Formula & Space group & Case & Functional & Remark & Result \\
\hline
the gas-phase dissociative electron attachment e⁻ + LaCl2(NiPr2) → LaCl(NiPr2) + Cl⁻ & - & - & r2SCAN-D4//ωB97X-D3(BJ) & not checked against measurements & thermodynamic threshold (T = 0 K) 1.71 eV \\
Mg/Si co-substituted wurtzite Al$_{0.75}$Sc$_{0.25}$N with cation-site fractions of 4.17% Mg and 4.17% Si & - & unstressed, one Al$_{32}$Sc$_{12}$Si$_2$Mg$_2$N$_{48}$ SQS, uniform polarity inversion across the flat-layer hexagonal state & r2SCAN+rVV10 & not checked against measurements & activation barrier for ferroelectric switching 122.7 meV per formula unit; ΔE between final and initial polarization states, E$_{final}$ − E$_{initial}$, with dopants kept on their original sites 9.1 meV per formula unit; spontaneous polarization P$_s$ (half the switched charge along c) 116.3 μC cm⁻² \\
α-quartz SiO2(10-10) with 7.6 vicinal silanols per nm², after replacing 5.3 OH per nm² by Cl & - & reaction OH(surface) + HCl(g) → Cl(surface) + H2O(g), 1.31 nm² cell & HSE06//r2SCAN+rVV10 & not checked against measurements & cumulative average reaction energy up to this coverage, starting from zero 0.49 eV; average ΔE of reaction over the coverage range from 2.3 per nm² to the present coverage 0.46 eV \\
a-SiO_x with x = 1.75 (simulation cell: Si$_{40}$O$_{70}$) & - & reaction Si-O + HCl → Si-Cl + H-O of one molecule with one Si-O bond, single typical site: bond length 1.63 Å, Si under attack with 4 O neighbors, departing O with 2 Si neighbors and a bond angle of 137° & transition-state theory on r2SCAN+rVV10 & not checked against measurements; the glass is a bond-switching model; may be several orders of magnitude too high; rough, as the saddle's unstable mode wasn't resolved; no tunnelling or back reaction & decadic logarithm of the rate coefficient in s⁻¹ for a molecule in the site neighbouring the bond at 25 °C -17.7; log10 per-bond rate (s⁻¹, equilibrated with 1 bar of gas, 25 °C) -20.8 \\
a-InGaZnO (In:Ga:Zn = 2:3:1) & - & O atom (bonded to 1 In, 1 Ga and 1 Zn; 3.57 Å from the defect) at an O vacancy holding one H (charge +1; as H on metal; the missing O was bonded to 1 In, 2 Ga and 1 Zn; nearest metals Ga at 1.8 Å, Zn at 2.2 Å, In at 2.4 Å, Ga at 3.1 Å and Zn at 3.5 Å) & HSE06 on r2SCAN geometries & such values missed their lab check; a learned potential made the glass; includes a lasting rearrangement of the glass & NQCC C_Q for ¹⁷O 4.17 MHz \\
a-InGaZnO (In:Ga:Zn = 1:2:1) & - & O atom (bonded to 2 In and 1 Ga at 1.79 to 2.25 Å), defect-free, melt-quenched sample 5 & r2SCAN with semicore states & such values missed their lab check; a learned potential made the glass & NQCC C_Q for ¹⁷O 4.74 MHz \\
OsAl & Pm$\bar{3}$m, #221 & iron-for-aluminum substitution ($\mathrm{Fe_{Al}}$), chemical potentials bounded by the elemental phases or spontaneous vacancy formation, competing compounds not considered & r2SCAN & not checked against measurements & dissolution energy of Fe from bulk Fe (Os-rich) 0.02 eV; dissolution energy of Fe from bulk Fe (Al-rich) 0.90 eV \\
Ir(111)-(2×2) with 0.25 ML of O in fcc sites & - & C atom (bonded to 3 H and Si; one of 3 alike) of intact adsorbed SiMe3(OH), coverage = 0.98/nm2 & r2SCAN on r2SCAN+rVV10 geometries & - & ground-state partial charge on C from Bader analysis -0.75 e; Bader charge of C with the core hole (hole charge included) -1.44 e; core-hole-induced increase in the adsorbate's Bader electron count (overestimates CT) 0.20; initial-state ΔBE(C 1s) range across like atoms (max − min) 0.18 eV \\
initially bare Al(111), then modified (added Cl: 7.3 per nm²) & - & recoil ejection of AlCl from the surface, kick along the outward normal to the group fragment of 1 Al and 1 Cl as a whole with ligands that it shared with its neighbours, which has 8 Al-Al and 1 Cl-Al bonds to the surface and whose Al lies 5.72 Å below the highest atom, 0.83 nm² cell at 0 K, one trajectory after a recoil of 3.503 eV & r2SCAN molecular dynamics & - & kinetic energy of the fragment of 1 Al and 1 Cl along the normal (at 171.07 fs) 0.41 eV; kinetic energy of the fragment of 1 Al and 1 Cl along the normal (at 221.72 fs) 0.23 eV; kinetic energy of the fragment of 1 Al and 1 Cl along the normal (at 284.05 fs) 0.20 eV; kinetic energy of the fragment of 1 Al and 1 Cl along the normal (at 346.38 fs) 0.19 eV \\
elementary step SiH$_2$I$_2$* → SiH$_2$I* + I* on the Co/Si-terminated CoSi(100) surface precovered by 0.6 iPr-dad nm⁻² & - & 1.56 nm² cell, iPr-dad: 1,4-diisopropyl-1,4-diazabutadiene & harmonic transition-state theory on optB88-vdW//rev-vdW-DF2 & the same calculation in rev-vdW-DF2 missed its lab check on clean surfaces' barriers; an adsorbed state may be short-lived; it may split as it lands & log10 of the rate constant of the forward reaction in s⁻¹ at 200 °C 11.5; log10 of the rate constant of the forward reaction in s⁻¹ at 300 °C 11.7; log10 of the rate constant of the forward reaction in s⁻¹ at 400 °C 11.9 \\
a shorted capacitor of wurtzite AlN (0001) between Ru(0001) electrodes & - & 8 cation planes thick, hcp Ru strained to fit the film, abrupt single-domain model, with 1 N added for each outermost cation at its top interface, polarized away from the top interface & PBEsol on r2SCAN+rVV10 geometries & not checked against measurements & out-of-plane electric field in the film (negative when opposite to the polarization) -0.2 MV/cm \\
diamond cubic Si & Fd$\bar{3}$m, #227 & nickel–nitrogen complex ($\mathrm{Ni_{i}}$–$\mathrm{N_{Si}}$), μ$_{tot}$(q = 0) = 1 μB, μ$_{tot}$(q = -1) = 0 μB & HISS & from an extrapolated curve; such barriers missed their lab check, and real ones can be far lower & classical barrier to hole trapping by the defect in charge state -1, from configuration-coordinate curves 0.69 eV \\
MgF2(110) & - & ligand transfer F* + B(CH3)3 → CH3* + BF(CH3)2, which hands CH3 to a top Mg atom (originally bonded to 5 F), 1.58 nm² cell & rev-vdW-DF2//r2SCAN+rVV10 & r2SCAN+rVV10 missed its lab check on barriers; a lower path may exist & activation energy from the adsorbed state 2.11 eV; transition-state energy relative to the separated reactants 1.49 eV; backward barrier from the adsorbed product state 0.17 eV \\
Co & P63/mmc & free-standing 1.52 nm diameter [2-1-10] nanowire, 43 atoms per repeat & RPBE on rescaled PBEsol geometries & a lower magnetic state may have been missed & Fermi-level DOS per atom 1.05 states/(eV atom) \\
S diffusion in bulk Mo & - & - & RPBE & the same calculation in r2SCAN missed its lab check & energy of substitutional S relative to the lowest-energy S configuration there 0.00 eV; ΔE of the S interstitial or interstitialcy vs. the most stable S configuration there 2.49 eV \\
C & Fd-3m & Be on C's site next to Be on C's site, charge 0, spin 1, about C3v symmetry, nucleus: C with 4 C at 1.54 Å, 2.45 Å from the atom with the most spin, mean of 6 alike & r2SCAN on HSE06 geometries & - & local spin population from Voronoi analysis 0.028 electrons \\
monoclinic HfO2 & P21/c & Mg on Hf's site next to a vacancy of O, on the O site with 3 Hf neighbours at a mean 2.08 Å, net spin 1 μB at charge -1 and 0 μB at charge -2, in a metastable form at charge -2 & r2SCAN & such energies were too low in their lab check & E$_{opt}$ (vertical), electron photoionization to the conduction band from charge -2 1.22 eV \\
one Br atom on free-standing graphene with a divacancy whose 4 rim atoms are replaced by N & - & - & RPBE-D3(0) on r2SCAN+rVV10 geometries & barely checked against measurements & energy released on binding the free atom at its most stable site 0.69 eV; energy relative to ½ Br$_2$, at its deepest site 0.43 eV; ΔE vs a pristine-sheet adatom (deepest site) 0.11 eV \\
Ti2AlC & P63/mmc & P migration by the interstitial mechanism & r2SCAN & not checked against measurements & E$_m$ in the (001) plane (w/o ZPE) 0.43 eV; ZPE-corrected diffusion barrier in the (001) plane 0.41 eV \\
gas-phase oxidative addition Rh(EtCp)(CO) + CH4 → RhH(EtCp)(CH3)(CO) & - & - & ωB97X-D3(BJ) & - & Rh partial charge in the first reactant (Hirshfeld scheme) 0.21 e; reacting C-H bond distance in reactant 2 1.10 Å; Mayer's bond order for the reacting carbon-hydrogen bond in the second-listed reactant 1.00; Hirshfeld charge at the C center of the second reactant -0.17 e \\
uptake of one C$_4$H$_6$O$_4$ molecule by [Hf(OH)$_4$(H$_2$O)$_2$](aq) to produce [Hf(C$_4$H$_4$O$_4$)(OH)$_2$(H$_2$O)$_2$](aq) with loss of 2 H$_2$O & - & ligand, in any protonation state: succinate & ωB97M-V/SMD//B3LYP-D4 with 12 explicit outer waters plus a DLPNO-CCSD(T) correction found without them & not checked against measurements, and ωB97M-V/SMD's mean absolute error on binding constants is 2.5 log units & log K at 25 °C 6.2 \\
N_Si–H complex near the Si(001)/Si$_4$O$_5$N$_2$ interface & - & 7.3 Å from interface 1 on the Si side & HSE06 & one site in one model; this method missed its lab check & Fermi-contact term A$_{iso}$ for Si-29, atom of highest spin density, q = +1 -96.2 MHz \\
β-phase Si$_3$N$_4$ (10$\bar{1}$0) surface functionalized with NH$_2$ at 4.5 groups/nm² and NH at 4.5 groups/nm² & - & etch step (*N)3Si(NH2) + HF(g) + NH3(g) → (*N)3SiF + NH3(g) + NH3(g) (HF replacing NH2, with NH3 as the proton's relay), supercell cross-section 1.32 nm² & transition-state theory on RPBE//r2SCAN+rVV10 & r2SCAN+rVV10 missed its lab check on barriers; this method's largest rise lies between other states & log₁₀[k(25 °C)/s⁻¹] for reaction from the adsorbed complex 1.0; log₁₀[k(250 °C)/s⁻¹] for reaction from the adsorbed complex 6.7; log₁₀[k(600 °C)/s⁻¹] for reaction from the adsorbed complex 9.8 \\
wurtzite GaN & - & nitrogen–phosphorus complex ($\mathrm{N_{i}}$–$\mathrm{P_{N}}$), charge +1, C1 symmetry, atom: the defect's P, with 2 N and 4 Ga as neighbours & r2SCAN & - & on-site force constant along the stiffest axis (all other atoms fixed) 35.7 eV/Å²; second-largest eigenvalue of the single-atom Hessian (all other atoms frozen) 23.1 eV/Å²; self-force constant along the softest principal axis with the rest of the lattice frozen 18.3 eV/Å² \\
a rearranged form of bare monoclinic ZrO2(001), after adsorbing 16.8 HF per nm² & - & 1.07 nm² cell & RPBE//r2SCAN+rVV10 & a rebuilt layer, which a real surface needn't reach & ΔE$_{vac}$ vs. the unmodified surface (referenced to the potential deep in the slab) -0.10 eV \\
non-crystalline HfO$_2$ confined between the (001) faces of two TiN electrodes & - & O atom (bonded to 3 Hf at 1.97 to 2.28 Å; 2.5 Å from the defect's centre; 4.2 Å into the amorphous HfO2 from the electrode's outer plane) at an O vacancy (2.2 Å into the amorphous HfO2 from the electrode's outer plane) in a stack & r2SCAN & one small model of the interface; the stack has a lower, rebuilt form; includes a wider rearrangement of the stack; atoms move off their sites & Bader partial charge q of oxygen (ground state) -1.34 e; number of electrons gained by the core-ionized atom in bands within ~1 eV of E$_F$ 0.00 \\
wurtzite AlN & P6$_3$mc, #186 & yttrium–gallium complex ($\mathrm{Y_{Al}}$–$\mathrm{Ga_{Al}}$), charge +1, spin 1/2, about C1 symmetry, nucleus: N with 2 Al at 1.91 to 1.95 Å, 1 Ga at 1.97 Å and 1 Y at 2.20 Å, with the most spin & HSE06 & - & l = 1 component of the spin population in the atom's PAW sphere 0.461 electrons \\
adsorbate-free CoSi$_2$(111) cut to expose an intact Si-Co-Si sandwich layer & - & Co atom (bonded to 4 C and Co) of intact adsorbed Co2(CO)8, coverage = 0.91/nm2 & RPBE ΔSCF on r2SCAN+rVV10 geometries & its lab check passed, but had no case like this; at best metastable, as a reacted form is lower; a charge-transfer final state, so the main line may lie higher; less sure for a transition metal in a compound & Co 2p3/2 binding energy shift relative to the substrate peak 1.80 eV \\
CH$_2$CH on the (001) face of Al/Cu-terminated η2-CuAl in the b < c < a setting & - & - & RPBE//rev-vdW-DF2 & the same calculation in rev-vdW-DF2 missed its lab check & ΔE$_f$ [CH$_4$(g)/H$_2$(g) reference] 2.65 eV \\
unfunctionalized hexagonal La$_2$O$_3$(0001) & - & reaction La* + 3 HCl(g) + CO(g) → La vacancy holding 3 H + LaCl3(CO)(g) at a top La atom (originally bonded to 6 O), 1.20 nm^2 surface supercell & rev-vdW-DF2//r2SCAN+rVV10 & not checked against measurements & ΔE$_{rxn}$ per atom removed (overall reaction) -1.36 eV \\
Co on the Ni site at the (011) twin boundary in MnP-type NiSi & - & solute concentration per unit boundary area: 1.51 nm⁻² & PBEsol & not checked against measurements; the solute's site lies off the boundary plane & energy of segregation from the same kind of site in bulk NiSi to the most stable site (negative if bound) -0.02 eV \\
CH2CH2I adsorbed on Ru(0001) precovered with 11.8 F per nm² & - & 1.02 nm² cell & rev-vdW-DF2 & this method missed its lab check on clean surfaces & formation energy taking CH$_4$(g), HI(g) and H$_2$(g) as reference states 1.61 eV \\